Computed values

Q: What does HSE06 give for the (010) surface of InGa3AlSb5 (Cm) (8.8 Å film)?
A: The computed energy band gap is 1.23 eV.

Q: What does PBEsol give for Cl4HgIn2Pb (C2/m, #12) (remark: doubtful: it relaxed to a cell whose proportions differ from the given one's by over 8%)?
A: The formation energy is -0.83 eV/atom.

Q: What does HSE06 give for CaAuBi2 (P4/nmm)?
A: The mean density of states in a window of roughly ±0.4 eV centred on EF is 0.462 states/eV per atom.

Q: What does PET-OMat-S (machine-learned potential) give for a Mo-on-Ti substitution in Sn4TaTi (I4/mcm, #140) (1 in 4)?
A: The energy of substitution is 1.32 eV.

Task: estimate the PBEsol result for AuCa4Pt (C2/c, #15).
Answer: mean density of states in a window of roughly ±0.4 eV centred on EF 0.593 states/eV per atom

Task: estimate the HSE06 result for the (010) surface plane of Nb2Te3 (P21/m, #11) (5.4 Å film).
Answer: computed Eg (direct) 0.758 eV

Task: estimate the r2SCAN result for a Ta-on-Ti substitution in Fe2O5Ti (C2/c, #15) (1 in 4).
Answer: total spin moment per cell 0.951 Bohr magnetons and highest spin magnetic moment among all atomic sites 3.878 Bohr magnetons

Task: estimate the PBEsol result for the (010) surface plane of Pt5Ta (Cmmm, #65) (5.9 Å film).
Answer: surface energy σ 1.90 J/m2

Task: estimate the r2SCAN result for Se substituting for F (2-fold site) in Rb2CrF5 (P4/mmm) (1 in 20).
Answer: computed max. energy gap near EF 1.645 eV and computed energy gap between occupied and unoccupied states 0.094 eV

Task: estimate the r2SCAN result for HgS3Zn2 (Imm2, #44).
Answer: formation energy -0.71 eV/atom

Task: estimate the LDA result for a neutral native Ga interstitial in B4GaP5 (R3m, #160) (40-atom cell) (remark: doubtful: the average over energy may be far from the value at the Fermi level itself, and can even change the other way).
Answer: mean density of states in a window of roughly ±0.4 eV centred on EF 0.081 states/eV per atom

Task: estimate the r2SCAN result for HgMgS4Se4Zn6 (Fmm2, #42).
Answer: direction-averaged hole mass mh (harmonic mean) 0.382 mₑ and E_mix (ref. HgZn3S2Se2 and MgZn3S2Se2, both Pmm2) -0.975 meV per atom